Simulation summary

According to PBEsol, LiTiRhSi (F-43m, cubic) has a Voigt-Reuss-Hill Poisson ratio ν_VRH of 0.267, a longitudinal wave velocity of the polycrystalline aggregate of 6.945 km s⁻¹, a shear sound speed (polycrystalline) of 3.913 km s⁻¹ and a θD from elastic constants of 553.0 K.
At the PBEsol level, CaLaIrCu (Amm2, orthorhombic) shows a Voigt-Reuss-Hill Poisson ratio ν_VRH of 0.310, a longitudinal wave velocity of the polycrystalline aggregate of 3.641 km s⁻¹, a shear sound speed (polycrystalline) of 1.912 km s⁻¹ and a θD from elastic constants of 224.9 K.
According to PBEsol, ScIrRh6 (Fm-3m) has a Voigt-Reuss-Hill Poisson ratio ν_VRH of 0.255, a longitudinal wave velocity of the polycrystalline aggregate of 6.129 km s⁻¹, a shear sound speed (polycrystalline) of 3.516 km s⁻¹ and a θD from elastic constants of 483.1 K.
At the r2SCAN level, Ba3InO (Pm-3m, cubic) shows a Voigt-Reuss-Hill Poisson ratio ν_VRH of 0.304, a longitudinal wave velocity of the polycrystalline aggregate of 3.234 km s⁻¹, a shear sound speed (polycrystalline) of 1.718 km s⁻¹ and a θD from elastic constants of 177.6 K.